{"formula": "the reaction MoO2Cl2* → MoO2Cl* + Cl* on Mo(321) precovered with 12.6 NH per nm²", "case": "1.11 nm² cell", "xc": "harmonic transition-state theory on RPBE//rev-vdW-DF2", "remark": "a bond is so stretched that an adsorbate may be little more than its pieces; it may split as it lands; the saddle has no imaginary mode on a rigid slab; may be too fast, as any rise to the separated fragments isn't counted", "log10 k_fwd (s⁻¹) at 200 °C": 12.9, "log10 k_fwd (s⁻¹) at 300 °C": 12.8, "log10 k_fwd (s⁻¹) at 400 °C": 12.7}
{"formula": "ligand-exchange reaction Cu(iPr-AMD) + TiCl4 → CuCl + Ti(iPr-AMD)Cl3 in the gas phase", "case": "iPr-amd: N,N'-diisopropylacetamidinate", "xc": "ωB97X-D3(BJ)", "Δ_rS(298 K, 1 bar) [J/(mol K)]": -11.7, "ZPE correction to ΔH_rxn [kJ/mol]": 3.0}
{"formula": "α-cristobalite SiO2(101) surface with 4.9 single silanol groups per nm²", "case": "band of the symmetric C-H stretch of CH3 bonded to Si (3 modes per cell) at the reacting site before the step O-SiMe3* + ZnEt2 → O-ZnEt* + SiMe3Et (earlier: SiMe3(NMe2) binds at O-H and loses NMe2 as HNMe2), 1.6 nm² supercell", "xc": "rev-vdW-DF2", "remark": "such values missed their lab check in r2SCAN+rVV10", "intensity-weighted band centre (harmonic) [cm-1]": 2931}
{"formula": "scission by aqueous HF2⁻ of the Nb–N bond in a NbO(OH)2-NHNbO(OH)2 cluster modeling the oxidized surface of niobium nitride", "case": "3 additional explicit waters, etchant concentration 1 mol/L, via initial coordination of the entering group to the metal", "xc": "ωB97M-V/SMD//B3LYP-D4", "remark": "this method missed its lab check; the change with temperature is unreliable; the vibrations don't confirm a saddle; the metal has fewer neighbors than in many solids, so may react far more easily than its film; the metal may hold too few waters; ωB97M-V's barriers on metals are below measured ones; forms with a further bridge, which can be much lower, were left out", "common logarithm of the transition-state theory (TST) rate per bond per second in 1 molar etchant at 80 °C": 7.8}